Computed values

| Formula | Space group | Theory | Result |
|---|---|---|---|
| Cr₃B₂ | P4/mbm | r²SCAN | mean net atomic charge of Cr from Bader analysis 0.67 e; mean net atomic charge of B from Bader analysis -1.00 e |
| Cu₄Hf₃Ge₄ | Immm | r²SCAN | mean net atomic charge of Hf from Bader analysis 1.56 e; mean net atomic charge of Cu from Bader analysis -0.26 e; mean net atomic charge of Ge from Bader analysis -0.91 e |
| TiSrLiF₆ | Cc | r2SCAN+U | mean net atomic charge of Li from Bader analysis 0.92 e; mean net atomic charge of Sr from Bader analysis 1.76 e; mean net atomic charge of Ti from Bader analysis 2.20 e; mean net atomic charge of F from Bader analysis -0.81 e |
| BaGeWO6 | P-31c | r²SCAN | mean net atomic charge of Ba from Bader analysis 1.72 e; mean net atomic charge of Ge from Bader analysis 2.54 e; mean net atomic charge of W from Bader analysis 3.14 e; mean net atomic charge of O from Bader analysis -1.23 e |
| Fe₂Zr₆Sc | C2/m | r²SCAN | mean net atomic charge of Sc from Bader analysis 1.33 e; mean net atomic charge of Zr from Bader analysis 0.37 e; mean net atomic charge of Fe from Bader analysis -1.79 e |
| C₂₈H₂₀N₆ | P1̄ | r2SCAN+rVV10 | mean net atomic charge of C from Bader analysis 0.22 e; mean net atomic charge of H from Bader analysis 0.07 e; mean net atomic charge of N from Bader analysis -1.26 e |
| Ag₂Sr₃Ba | C2/m | r²SCAN | mean net atomic charge of Ba from Bader analysis 0.89 e; mean net atomic charge of Sr from Bader analysis 0.68 e; mean net atomic charge of Ag from Bader analysis -1.46 e |
| Ac₂LiHS₃ | Immm | r²SCAN | mean net atomic charge of Li from Bader analysis 0.88 e; mean net atomic charge of Ac from Bader analysis 2.08 e; mean net atomic charge of H from Bader analysis -0.71 e; mean net atomic charge of S from Bader analysis -1.44 e |
| Sr₄BaH₁₀ | R3̄m | r²SCAN | mean net atomic charge of Ba from Bader analysis 1.45 e; mean net atomic charge of Sr from Bader analysis 1.53 e; mean net atomic charge of H from Bader analysis -0.76 e |
| CuCoScSi₂ | I4̄m2 | r²SCAN | mean net atomic charge of Sc from Bader analysis 1.60 e; mean net atomic charge of Co from Bader analysis -0.41 e; mean net atomic charge of Cu from Bader analysis -0.40 e; mean net atomic charge of Si from Bader analysis -0.39 e |
| In₂Zn₃Sr₃ | Cmcm | r²SCAN | mean net atomic charge of Sr from Bader analysis 1.30 e; mean net atomic charge of Zn from Bader analysis -0.81 e; mean net atomic charge of In from Bader analysis -0.73 e |
| Gd2W2O9 | Cmcm | r²SCAN | mean net atomic charge of Gd from Bader analysis 2.22 e; mean net atomic charge of W from Bader analysis 3.16 e; mean net atomic charge of O from Bader analysis -1.20 e |